We ran WC on the (110) facet of TiVZn4 (P4/mmm) (3.8 Å thin film) (remark: doubtful) and found that its average DOS within approximately ±0.2 eV of the Fermi level is 0.805 states/eV per atom.
We ran vdW-DF3-opt1 on Ti4TaRu (C2/m) and found that its average DOS within approximately ±0.2 eV of the Fermi level is 1.206 states/eV per atom.
We ran r2SCAN on the (11-20) facet of FeCo5Pd2 (P3m1) (6.4 Å thin film) and found that its average DOS within approximately ±0.2 eV of the Fermi level is 0.722 states/eV per atom, its spin polarization P close to the Fermi level is -54.70 % and its maximum local spin moment is 3.260 Bohr magnetons.
When a (110) thin film of MgTaPt2 (≈12-Å-thick layer) is calculated with MS-PBEl, the average DOS within approximately ±0.2 eV of the Fermi level is 0.604 states/eV per atom.
We ran MS1 on BaSr (Fd-3m) and found that its average DOS within approximately ±0.2 eV of the Fermi level is 1.585 states/eV per atom and its Fermi-surface average of vF is 2.376 10⁵ m/s.
We ran r2SCAN+SOC on the (100) facet of YRh2B2C (I4/mmm) (3.7 Å thin film) and found that its average DOS within approximately ±0.2 eV of the Fermi level is 0.361 states/eV per atom.
We ran PBEsol on the (11-20) facet of SrRhF6 (R-3m) (3.6 Å thin film) and found that its average DOS within approximately ±0.2 eV of the Fermi level is 0.911 states/eV per atom, its spin polarization P close to the Fermi level is -97.24 % and its maximum local spin moment is 0.592 Bohr magnetons.
When the (11-20) facet of Zr2TaMoC4 (R3m) (6.4 Å thin film) is calculated with PBEsol, the average DOS within approximately ±0.2 eV of the Fermi level is 0.439 states/eV per atom.
When the (010) surface of TiNb2Mo6 (P-1) (13.3 Å film) is calculated with HISS, the average DOS within approximately ±0.2 eV of the Fermi level is 0.577 states/eV per atom.
When the (001) surface of IrBi2 (C2/m) (11.7 Å film) is calculated with HSE06, the average DOS within approximately ±0.2 eV of the Fermi level is 0.392 states/eV per atom.
When the (100) surface of orthorhombic YFeO3 (Pnma) (11.1 Å film) is calculated with vdW-DF, the average DOS within approximately ±0.2 eV of the Fermi level is 0.436 states/eV per atom, the spin polarization P close to the Fermi level is -61.17 % and the maximum local spin moment is 3.019 Bohr magnetons.
We ran r2SCAN on the (110) facet of MoAs2 (C2/m) (12.1 Å thin film) and found that its average DOS within approximately ±0.2 eV of the Fermi level is 0.553 states/eV per atom.
When the (10-10) surface of CoPdSb2 (P-3m1) (10.3 Å film) is calculated with r2SCAN, the average DOS within approximately ±0.2 eV of the Fermi level is 0.493 states/eV per atom.
When Sc3Ir2Zn (P4/mmm) is calculated with v2-sregTM (remark: doubtful), the average DOS within approximately ±0.2 eV of the Fermi level is 0.309 states/eV per atom.
We ran HSE06 on In3Se4 (C2/m) and found that its average DOS within approximately ±0.2 eV of the Fermi level is 0.142 states/eV per atom.
We ran HSE06 on the (101) facet of RhCu (I41/amd) (9.9 Å thin film) and found that its average DOS within approximately ±0.2 eV of the Fermi level is 0.613 states/eV per atom.
We ran PBEsol on a (100) thin film of La3GeN (thickness t ≈ 10 Å (ordered-cell indices), Ce substitution at the outermost La sites) and found that its average DOS within approximately ±0.2 eV of the Fermi level is 1.849 states/eV per atom, its spin polarization P close to the Fermi level is 67.53 % and its maximum local spin moment is 0.775 Bohr magnetons.
We ran r2SCAN on W5Ag3 (Immm) and found that its average DOS within approximately ±0.2 eV of the Fermi level is 0.637 states/eV per atom.
We ran PBEsol on the (010) facet of NiAu5In4 (C2/m) (8.0 Å thin film) and found that its average DOS within approximately ±0.2 eV of the Fermi level is 0.385 states/eV per atom.
When HfTiSi (P-62m) is calculated with WC, the average DOS within approximately ±0.2 eV of the Fermi level is 0.527 states/eV per atom.
When the (10-10) facet of VNiGa (P63/mmc) (10.7 Å thin film) is calculated with r2SCAN, the average DOS within approximately ±0.2 eV of the Fermi level is 0.900 states/eV per atom.
When the (110) facet of Ti5MoZn4 (P4/mmm) (4.5 Å thin film) is calculated with HSE06, the average DOS within approximately ±0.2 eV of the Fermi level is 0.553 states/eV per atom.
We ran PBEsol on the (101) surface of NbCrN (P4/nmm) (5.5 Å film) and found that its average DOS within approximately ±0.2 eV of the Fermi level is 0.814 states/eV per atom.
We ran PBEsol on the (11-20) facet of NiCuSn2 (P-3m1) (8.0 Å thin film) and found that its average DOS within approximately ±0.2 eV of the Fermi level is 0.649 states/eV per atom.